Computed values

With RPBE//r²SCAN+rVV10, we obtain for the etch step (*Ge)2(*GeH)GeH + HF(g) + H2O(g) → (*Ge)2GeHF + *GeH2 + H2O(g) (HF breaking the Ge-Ge dimer bond, with H2O as the proton's relay) on Ge(100)-(2×1):H with one H per dimer atom (1.28 nm² cell) (remark: r2SCAN+rVV10 missed its lab check on barriers) an Ea (from the adsorbed state) of 1.35 eV.

With ωB97M-V/SMD//B3LYP-D4, we obtain for the third transition state in the aqueous cleavage of the Si-H bond of SiH(NH2)2-H (a cluster model of hydrogen-rich nitride or polysilazane) by HF2⁻ (3 further explicit waters, etchant at 1 mol/L, associative path; at this point: Si-H breaks) a bond order (Wiberg) of the Si–H linkage to the departing fragment of 0.13, a charge of the central Si in Knizia's intrinsic atomic orbital scheme of 1.58 e and an IAO charge on the leaving H of -0.58 e.

Calculations on an O atom (bonded to 4 Zn; 3.60 Å from the defect) at an O vacancy (charge +2; the missing O was bonded to 1 Ga and 3 Zn; nearest metals Zn at 2.0 Å, Zn at 2.1 Å, Zn at 2.1 Å, Ga at 2.5 Å and Zn at 3.2 Å) in a-InGaZnO (In:Ga:Zn = 1:3:6) with LAK on r²SCAN geometries (remark: such values missed their lab check; a learned potential made the glass; the sign means little, as η is near 1) yield a ¹⁷O quadrupole coupling C_Q (eQV_zz/h) of -1.77 MHz.

With DFT-r2SCAN, we obtain for an O atom (bonded to 2 Ga and 2 Zn at 1.86 to 2.24 Å) in amorphous Ga-Zn oxide (Ga:Zn = 2:1) (defect-free, quenched sample 3) (remark: such values missed their lab check; a learned potential made the glass) a ¹⁷O quadrupole coupling C_Q (eQV_zz/h) of 3.40 MHz and an EFG tensor asymmetry of 0.05.

With rev-vdW-DF2, we obtain for the reaction Co(iPr-amd)2* → Co(CH3CH(CH2)NC(CH3)NCH(CH3)CH3)(iPr-amd)* + H* on Co/Si-terminated CoSi(100) precovered with 10.2 H per nm² (1.56 nm² cell, iPr-amd: N,N'-diisopropylacetamidinate) (remark: this method missed its lab check on clean surfaces' barriers; the clean surface was searched harder than the layer) a difference in gas-referenced transition-state energy between the covered and clean surfaces (covered − clean) of 2.22 eV.

Calculations on an O atom (bonded to 4 Zn at 1.97 to 2.10 Å) in a-InGaZnO (In:Ga:Zn = 2:1:3) (defect-free, quenched sample 3) with DFT-r2SCAN (remark: such values missed their lab check; a learned potential made the glass) yield a ¹⁷O quadrupole coupling C_Q (eQV_zz/h) of 2.50 MHz and an EFG tensor asymmetry of 0.72.

With harmonic transition-state theory on RPBE//rev-vdW-DF2, we obtain for the reaction Rh(C2H4)2* → Rh(C2H4)* + C2H4* on Al/Rh-terminated RhAl(110) precovered with 4.0 Al(CH3) per nm² (1.01 nm² cell) (remark: an adsorbed state may be short-lived) a base-10 logarithm of the forward reaction rate constant in s⁻¹ at 200 °C of 10.7, a base-10 logarithm of the forward reaction rate constant in s⁻¹ at 300 °C of 11.5 and a base-10 logarithm of the forward reaction rate constant in s⁻¹ at 400 °C of 12.0.

Calculations on an O vacancy holding one H (charge 0; as H on metal; the missing O was bonded to 3 Ga; nearest metals Ga at 1.8 Å, Ga at 2.1 Å, Ga at 2.3 Å, Zn at 2.8 Å and Ga at 3.1 Å) in amorphous In-Ga-Zn oxide (In:Ga:Zn = 1:4:1) with DFT-HSE06 (remark: not checked against measurements; a learned potential made the glass) yield a relative energy E_rel (zero at the mean of the two neighboring charge states, positive for a never-stable form) of 0.34 eV.